Formula	Space group	Case	Functional	Remark	Result
In3GaS4	-	sheet, +0.5% biaxial strain in its plane	PBE+D3	-	conduction-band effective mass 0.24 m_0
Sr2InTaO6	P4/mmm, #123	-	MACE-MPA-0 (machine-learned potential)	without LO-TO splitting	maximum zone-center phonon frequency (no LO-TO splitting) 777 cm^-1
ZrWMo2Se2Te6	Pm, #6	at a pressure of 8 GPa	rev-vdW-DF2	-	lattice parameter a 6.002 Å; cell length b 3.352 Å; c 13.09 Å; density ρ 8.767 g/cm^3; average nearest-neighbor distance ⟨dNN⟩ 2.637 Å; shortest W nearest-neighbour distance 2.544 Å
LiAgClBr	P4/mmm	-	DFT (PBEsol)	-	incompressibility 43 GPa
Cd2Hg2Se3Te	Pm, #6	-	r2SCAN meta-GGA	doubtful: it includes the strain energy of another functional's geometry	formation energy -0.45 eV per atom
TiZrGe	Cmcm, #63	under biaxial strain of -1.2% in the (001) plane	PET-MAD-S 1.6 (machine-learned potential)	-	E_strained − E_unstrained 3.519 meV per atom; average in-plane stress (tensile positive) -2.628 GPa
SnO2	-	nanosheet	WC	-	computed bandgap 2.76 eV
GaAl3N4	P-43m, #215	-	DFT-LDA	without LO-TO splitting	maximum zone-center phonon frequency (no LO-TO splitting) 718 cm^-1